formula; space group; system; method; remark; ΔH_f [eV/atom]
InAl3N2P2; Pm; -; PET-OMat-S (machine-learned potential); -; -0.6
rhombohedral SnK4P2; R-3m, no. 166; -; PBEsol+D3; doubtful: it includes the strain energy of another functional's geometry; -0.2
Ti3IrSi4; Pm; -; MACE-MPA-0 (machine-learned potential); -; -0.6
CsAu3Se2; P-3m1; -; vdW-DF-cx; doubtful: it relaxed to a cell whose proportions differ from the given one's by over 8%; -0.4
tetragonal Ga2Pt; I4/mcm, no. 140; -; DFT-PBEsol; doubtful: it includes the strain energy of another functional's geometry; -0.5
VSi4C5; P3m1; -; PET-OMat-S (machine-learned potential); -; -0.1
trigonal ZnCuO2; P3m1, no. 156; -; DFT-PBE; doubtful: it includes the strain energy of another functional's geometry; -0.9
monoclinic TiW2ZrSi4; Pm, no. 6; -; SevenNet-l3i5 (machine-learned potential); -; -0.5
Ti2ZrN3; P2/m; -; PET-MAD-S 1.6 (machine-learned potential); -; -1.9
Zr3HfO8; Pmm2; -; DFT-PBEsol; -; -3.6
PtSSe; Cm; Cm order; DFT (LDA); doubtful: it includes the strain energy of another functional's geometry; -0.5
tetragonal SnIn2BaO6; P4/mmm, no. 123; -; DFT-PBE; doubtful: it includes the strain energy of another functional's geometry; -1.2
cubic ZnMgTi4S8; F-43m, no. 216; -; MACE-MPA-0 (machine-learned potential); -; -1.3
TaReS2Te2; P3m1; -; r²SCAN+D3(BJ); -; -0.4
trigonal WSnPtSe6; P3m1, no. 156; -; rev-vdW-DF2; -; -0.3
tetragonal NiAuCaP2; I-4m2, no. 119; -; DFT-PBEsol; -; -0.6